Simulation summary

amorphous gallium-zinc oxide (2:1 Ga:Zn), Zn atom (bonded to 4 O; 3.48 Å from the defect) at an O vacancy holding one H (charge -1; as H on metal; the missing O was bonded to 3 Ga; nearest metals Ga at 1.2 Å, Ga at 1.8 Å, Ga at 2.8 Å, Ga at 2.9 Å and Zn at 3.5 Å) | r2SCAN (remark: not checked against measurements; a learned potential made the glass; metals trap two of the electrons; without the cell's charged background, about 0.2 eV higher per unit of positive charge; with the core hole its sign may differ) | initial-state Zn 1s binding-energy shift (relative to its element's mean in the defect-free film) 0.16 eV | initial-state Zn 1s binding-energy shift (relative to the same atom without the defect) -0.09 eV
aqueous [Ru(C₂H₃O₂)₂(H₂O)₄] complex, octahedral, singlet, ligand bound by 2 carboxyl O; ligand, in any protonation state: acetate | ωB97M-V/SMD//B3LYP-D4 with 12 explicit outer waters | total intrinsic atomic orbital charge on the outer waters -0.07 e
TaN (tantalum(III) nitride) (space group P6̄2m), ε phase, uniaxial tension along [21̄1̄0], other stresses relaxed | r2SCAN | strain energy (at 20.9% tensile strain) 520.3 meV/atom | strain energy (at 21.2% tensile strain) 531.4 meV/atom | strain energy (at 22.5% tensile strain) 518.8 meV/atom
hydroxylated (101) face of α-cristobalite SiO₂ with 4.9 OH nm⁻² present as single silanols, band of the bend of OH bonded to Si and Zr (one mode per cell) at the reacting site after the step Zr-O-H* + HfCl4 → Zr-O-HfCl3* + HCl (earlier: ZrCl4 binds at O-H and loses Cl as HCl, then H2O replaces the grafted group's Cl with OH, releasing HCl (three times)), supercell cross-section 1.6 nm² | PBEsol (remark: not checked against measurements; the product may have lower forms) | infrared intensity (per cell, field normal to the surface) 230 km/mol
Cu(111) surface, no adsorbates or surface termination groups, reaction AlMe* → Al* + Me* (further dissociation; following AlMe3 → AlMe2* + Me* and then AlMe2* → AlMe* + Me*; the grafted Al is bonded to three Cu of the surface), periodic surface cell, 0.88 nm² | r2SCAN+rVV10 (remark: not checked against measurements) | reaction energy 1.39 eV | reaction energy (to the product, at the best site found) 0.59 eV
V2AlC (space group P63/mmc), Rh on C's site | RPBE on r2SCAN geometries (remark: not checked against measurements) | solution energy (against bulk Rh and diamond) 4.87 eV
monoclinic hafnium(IV) oxide (space group P2₁/c), H-Y pair (Hᵢ–Y_Hf), spin state with total moment 1 μB for defect charge -1 and 0 μB for defect charge -2, metastable form of the defect at charge -1 | HISS (remark: one charge is never the lowest (negative U); the pair isn't bound at some charges; the host also self-traps holes; such values missed their lab check) | vertical emission energy if radiative (hole capture at charge -2) 1.53 eV | vertical photoionization energy (hole release from charge -1) 5.59 eV
α-quartz germanium(IV) oxide (space group P3₁21), Si-Al pair (Si_Ge–Al_Ge), charge 0, spin 1/2, about C1 symmetry, nucleus: Al with 4 O at 1.70 to 1.87 Å, part of the defect, 1.87 Å from the atom with the most spin | DD-PBE0 on HSE06 geometries (remark: HSE06, which gave the structure, may spread the hole too far) | quadrupole coupling eQVzz/h of ²⁷Al 16.4 MHz | net spin on the atom (in its Voronoi cell) -0.010 electrons
O_i near the a-Al₂O₃/a-InGaZn₄O₇ interface, 0.7 Å into the amorphous Al2O3 from interface 1, bonded to 1 Al + 3 Zn at charge +1, bonded to 1 Al + 1 Ga + 1 Zn at charge -2 | HSE06 (remark: one site in one model; a metastable level; the defect moves or rebonds away from this site; not converged with the cell's size; this method missed its lab check) | transition level above valence band of amorphous InGaZn4O7 (0/-1) 1.47 eV | transition level below conduction band of amorphous InGaZn4O7 (0/-1) 1.01 eV | transition level above valence band of amorphous Al2O3 (0/-1) 1.36 eV | transition level below conduction band of amorphous Al2O3 (0/-1) 4.08 eV
In-Ga-Zn oxide (amorphous, 2:1:1 metal atomic ratio), metal atom (of those within 4 Å) whose 1s level changes most at an O vacancy (charge +2) | LAK ΔSCF on r2SCAN geometries (remark: not checked against measurements; a learned potential made the glass; most sites include a lasting rearrangement of the glass) | scatter (1σ) of the core-level Ga 2p binding-energy shift (over 5 sites where that is Ga) 0.45 eV
bare (101) surface of anatase TiO₂, ordered monolayer of the thiol C7H8S (R-SH → RS* + H*, R = benzyl, H* on a surface anion) | r2SCAN+rVV10 on rev-vdW-DF2 geometries (remark: this kind of calculation missed its lab check; at one density or more, protons moved, so the layer isn't quite the equation's product) | packing density with the lowest energy per molecule (out of 2.58, 3.45 and 5.17) 2.58 molecules/nm²
bare (100)-oriented germanium surface with asymmetric dimers in a primitive (2×2) pattern, C atom (in C5H5; bonded to H and 2 C; C-C 1.36 to 1.45 Å; one of 2 alike) of the adsorbed product of the step MgCp2 → Mg(C5H5)* + C5H5*, areal coverage of 0.78 per square nanometer | r2SCAN on r2SCAN+rVV10 geometries (remark: the product may have lower forms) | Bader charge of C (ground state) -0.12 e | Bader charge of C (with the core hole, counting its charge) -1.24 e | adsorbate's gain of Bader electrons with the core hole (which overstates the charge transfer) 0.34 | range of the initial-state C 1s shifts over the like atoms (highest less lowest) 0.09 eV
Ga₂O₃ with an amorphous structure, O atom (bonded to 3 Ga; 3.81 Å from the defect) at interstitial H (charge +1; as a hydroxyl; nearest metals Ga at 2.4 Å, Ga at 2.4 Å, Ga at 2.5 Å, Ga at 2.5 Å and Ga at 2.6 Å) | LAK on r2SCAN geometries (remark: such values missed their lab check; a learned potential made the glass) | quadrupole coupling C_Q of ¹⁷O 5.47 MHz
slab of Pca2_1 Hf₀.₅Zr₀.₅O₂(001) in contact on both sides with the Si face of short-circuited CoSi₂(001) electrodes, 8 cation planes thick, ordered alloy, fluorite-type CoSi2 strained to fit the film, abrupt single-domain model, polarization counted from cubic fluorite, with 1/2 O removed for each outermost cation at its top interface, polarized away from the top interface | PBEsol on r2SCAN+rVV10 geometries (remark: not checked against measurements; the electrode is strained by up to 5.1%; includes any change in the interface's reconstruction) | energy change from the stoichiometric interface (relative to O2 at 0 K, uncorrected) 4.22 eV per O removed
uncoated hexagonal La₂O₃ (0001), ordered monolayer of the alcohol C4H10O (R-OH → RO* + H*, R = butyl, H* on a surface anion) | BEEF-vdW on rev-vdW-DF2 geometries (remark: not checked against measurements; a small difference, which magnifies errors; at one density or more, includes a rearrangement of the surface) | reaction energy per added molecule (on going from 2.99 to 3.74 per nm², negative if favourable) -1.3 eV | reaction energy per added molecule (on going from 3.74 to 4.99 per nm², negative if favourable) -0.7 eV
amorphous indium-gallium oxide (1:1 In:Ga), O atom (bonded to 1 In and 2 Ga at 1.84 to 2.11 Å), pristine structure from quench run 7 | LAK on r2SCAN geometries (remark: such values missed their lab check; a learned potential made the glass) | quadrupole coupling C_Q of ¹⁷O 5.50 MHz
gas-phase dissociative ionization e⁻ + CrO2(OH)(OiPr) → CrO2(OH) + OiPr⁺ (rearranged) + 2 e⁻ | r2SCAN-D4//ωB97X-D3(BJ) (remark: not checked against measurements; the double hybrid and the other functionals disagree) | thermochemical threshold energy at 0 K 9.15 eV
otherwise H-covered 3C-SiC(001)-2×1, reaction SiH2Cl* + H* → SiH2* + HCl(g) (elimination from an adsorbed fragment; the group's Cl leaves with the other site's H, and its Si atom bonds to that site) at the two atoms of one dimer (Si-SiH2Cl and Si-H), 1.52 nm² cell | r2SCAN+rVV10 (remark: other bonds change too) | length of the new Si-Si bond in the product 2.29 Å
cubic gallium monoarsenide, Ga-Ga pair (Ga_As–Ga_As), charge 0, spin 1, about Cs symmetry, nucleus: As with 4 Ga at 2.45 to 2.48 Å, 3.92 Å from the atom with the most spin, mean of 2 alike | r2SCAN on HSE06 geometries (remark: the ground state is unsure) | quadrupole coupling eQVzz/h of ⁷⁵As 9.50 MHz | net spin on the atom (in its Voronoi cell) 0.039 electrons
shorted FeCAP made of (001)-oriented Pca21 Hf₀.₅Zr₀.₅O₂ and Ta(110) electrodes, 8 cation planes thick, ordered alloy, bcc Ta strained to fit the film, abrupt single-domain model, polarization counted from cubic fluorite, polarized from bottom to top, with one O moved from the film's outermost layer into the electrode at the top interface, one per 79 Å², neutral cell, planes counted from the interface that the polarization points away from | r2SCAN+rVV10 (remark: not checked against measurements) | mean cation Bader charge in cation plane 1 2.37 e | mean cation Bader charge in cation plane 2 2.67 e | mean cation Bader charge in cation plane 3 2.67 e | mean cation Bader charge in cation plane 4 2.67 e | mean cation Bader charge in cation plane 5 2.67 e | mean cation Bader charge in cation plane 6 2.67 e
amorphous In-Ga-Zn oxide (In:Ga:Zn = 1:3:6), Ga atom (bonded to 4 O; 3.63 Å from the defect) at interstitial H (charge -1; as a hydroxyl; nearest metals Zn at 2.4 Å, Ga at 2.4 Å, Zn at 2.5 Å, Zn at 2.6 Å and Ga at 2.6 Å) | r2SCAN (remark: such values missed their lab check; a learned potential made the glass; metals trap two of the electrons, and in HSE06 such forms are almost never as stable as charge +1; includes a lasting rearrangement of the glass) | quadrupole coupling C_Q of ⁷¹Ga 12.1 MHz | field-gradient asymmetry η 0.86
splitting of ScCl₂(H₂O)-OSc(OH)₂(H₂O) (Sc₂O₃ model cluster) at the Sc–O bond by H₂O₂ (its O–O bond remaining unbroken) under aqueous conditions, with 3 extra explicit water molecules and 1 M etchant, route where the new group first attaches to the metal | LC-ωPBE-D3(BJ)/SMD//B3LYP-D4 (remark: this method missed its lab check; the change with temperature is unreliable; the metal has fewer neighbors than in many solids, so may react far more easily than its film; the metal may hold too few waters; ωB97M-V's barriers on metals are below measured ones; forms with a further bridge, which can be much lower, were left out) | log10 of the Eyring rate per bond in s⁻¹ (80 °C, 1 mol/L of etchant) 5.4
two-step thermal ALD of Ru on Ru(101̄1), with a Ru(C5H4Et)2 dose followed by a HCOOH dose, doses: 10 Pa for 2 s then 100 Pa for 10 s, with 5 s purges | a mean-field microkinetic model on rev-vdW-DF2 (worse than guessing on published processes) (remark: this model missed its lab check; the model has no sink for the precursor's carbon, so any that stays limits growth; no growth of Ru, with solid C favoured; that may be false, as this functional puts deposition too far uphill) | net Ru growth per cycle (100 °C) 0.00 atoms/nm² | net Ru growth per cycle (200 °C) 0.00 atoms/nm²
Si(111), with one OH on each top Si atom, band of the bend of OH bonded to Si (5 modes per cell) at the reacting site before the step O-H* + SiMe3(NMe2) → O-SiMe3* + HNMe2, 1.2 nm² cell | PBEsol (remark: not checked against measurements; an idealized termination) | infrared intensity (per cell, field normal to the surface) 130 km/mol
amorphous indium-gallium oxide (1:5 In:Ga), Ga atom (bonded to 5 O; 3.91 Å from the defect) at interstitial H (charge -1; as H on metal; nearest metals Ga at 1.6 Å, Ga at 2.1 Å, In at 2.9 Å, Ga at 3.0 Å and Ga at 3.0 Å) | r2SCAN (remark: such values missed their lab check; a learned potential made the glass; usually not the lowest form at this charge) | quadrupole coupling C_Q of ⁷¹Ga 13.4 MHz | field-gradient asymmetry η 0.61
fluorine-passivated α-Al₂O₃(0001) with 15.3 fluorine atoms per nm², reaction Al(SCH3)* + 2 F* → Al vacancy + AlF2(SCH3)(g) at a top Al atom (originally bonded to 3 O and 3 F), 1.37 nm^2 surface supercell | RPBE//r2SCAN+rVV10 (remark: not checked against measurements) | desorption energy of the etch product 1.15 eV
amorphous indium-zinc oxide (1:2 In:Zn), Zn atom (bonded to 4 O; 3.37 Å from the defect) at an O vacancy holding one H (charge -1; as H on metal; the missing O was bonded to 3 In and 1 Zn; nearest metals In at 2.2 Å, In at 2.2 Å, Zn at 2.3 Å, In at 2.3 Å and In at 3.1 Å) | r2SCAN (remark: such values missed their lab check; a learned potential made the glass; it may ionize in a larger cell; metals trap two of the electrons, and in HSE06 such forms are almost never as stable as charge +1) | quadrupole coupling C_Q of ⁶⁷Zn 25.4 MHz | field-gradient asymmetry η 0.46
amorphous In-Ga-Zn oxide (In:Ga:Zn = 1:4:1), Ga atom (bonded to 4 O at 1.79 to 1.89 Å), defect-free, quenched sample 5 | LAK on r2SCAN geometries (remark: such values missed their lab check; a learned potential made the glass) | quadrupole coupling C_Q of ⁷¹Ga 15.6 MHz
In-Ga-Zn oxide (amorphous, 3:2:1 metal atomic ratio), In atom (bonded to 5 O; 3.45 Å from the defect) at an O vacancy (charge +2; the missing O was bonded to 1 In and 2 Ga; nearest metals In at 2.3 Å, Ga at 2.3 Å, Ga at 2.4 Å, In at 2.9 Å and In at 3.4 Å) | r2SCAN (remark: not checked against measurements; a learned potential made the glass; includes a lasting rearrangement of the glass; without the cell's charged background, about 0.2 eV higher per unit of positive charge; with the core hole its sign may differ) | initial-state In 1s binding-energy shift (relative to its element's mean in the defect-free film) 0.00 eV | initial-state In 1s binding-energy shift (relative to the same atom without the defect) 0.14 eV
amorphous indium-zinc oxide (1:1 In:Zn), In atom (bonded to 6 O; 3.64 Å from the defect) at an O vacancy holding one H (charge +1; as H on metal; the missing O was bonded to 2 In and 2 Zn; nearest metals Zn at 1.9 Å, In at 2.1 Å, In at 2.2 Å, Zn at 2.3 Å and Zn at 3.0 Å) | r2SCAN (remark: not checked against measurements; a learned potential made the glass; without the cell's charged background, about 0.2 eV higher per unit of positive charge; with the core hole its sign may differ) | initial-state In 1s binding-energy shift (relative to its element's mean in the defect-free film) -0.30 eV | initial-state In 1s binding-energy shift (relative to the same atom without the defect) -0.02 eV
amorphous gallium-zinc oxide (5:1 Ga:Zn), Ga atom (neighbours O at 1.89, 1.95, 1.95, 1.99 and 2.02 Å; nearest metal Ga at 2.92 Å; 1.82 Å from the defect) at an O vacancy (charge +2; the missing O was bonded to 3 Ga; nearest metals Ga at 1.8 Å, Ga at 1.9 Å, Ga at 2.6 Å, Ga at 3.2 Å and Ga at 3.3 Å) | r2SCAN ΔSCF (remark: not checked against measurements; a learned potential made the glass; includes a lasting rearrangement of the glass; without the cell's charged background, about 0.2 eV higher per unit of positive charge) | core-level Ga 2p binding-energy shift (relative to its element's mean in the defect-free film) 0.37 eV
InAl₃P₄ (space group P4̄3m), Er substitutional on Al, alloy with an ordered atomic arrangement | r2SCAN with HSE06 band edges | only stable charge 0.00 e